Simulation summary

- SiAs2S5 [P-421m]: r2SCAN+D4 formation energy -0.4 eV per atom
- NiCo₂MnO₆ [R3]: r2SCAN+U formation energy -1.4 eV per atom
- BeNH [P4/nmm]: HSE formation energy -0.8 eV per atom
- NiPt₂Zn [I4/mmm]: GGA-PBE formation energy -0.3 eV per atom
- BaAg₂SiTe₄ [I4̄2m]: HSEsol formation energy -0.6 eV per atom
- delafossite-type CuNbN₂: HSE formation energy -0.5 eV per atom
- Mg₂CdF₆ [R3̄]: r2SCAN+rVV10 formation energy -3.3 eV per atom
- Cs₂Ba₃I₈ [R3̄m]: GGA-PBE formation energy -1.7 eV per atom
- LiAuCl₂ [P6₂22]: HSE formation energy -1.1 eV per atom
- Lu₂ZrO₃F₄ [C2]: r²SCAN formation energy -4.1 eV per atom
- Ru₂B [P6₃/mmc]: r²SCAN formation energy -0.2 eV per atom
- Cs₂GeI₂Br₄ [I4/mmm]: HSEsol formation energy -1.1 eV per atom
- Li₉Co₂Al₃ [P4/mmm]: GGA-PBE formation energy -0.2 eV per atom
- Pt₂P [Fm3̄m]: GGA-PBE formation energy -0.2 eV per atom
- LuCo₄B [P6/mmm]: r²SCAN formation energy -0.2 eV per atom
- As2SeS2 [Pmn21]: r2SCAN+rVV10 formation energy -0.1 eV per atom
- ThPtSn [P6₃mc]: r²SCAN formation energy -1.1 eV per atom
- AlCrF6 [Fm-3m]: GGA-PBE formation energy -3.1 eV per atom
- TaNi₂ [I4/mmm]: GGA-PBE formation energy -0.3 eV per atom
- HfCo3B2 [P6/mmm]: r²SCAN formation energy -0.5 eV per atom
- BaCdSn₂Se₆ [P1]: r2SCAN+rVV10 formation energy -0.9 eV per atom
- Cr₃Zr₄S₈ [P3̄m1]: r²SCAN formation energy -1.4 eV per atom
- PbSeO₃ [Pnma]: GGA-PBE formation energy -1.0 eV per atom [experiment: PbSeO3 (P21/m): formation enthalpy = -532.08 kJ/mol (single crystal, 298 K, solution calorimetry)]
- ScHfPt [Fddd]: GGA-PBE formation energy -0.8 eV per atom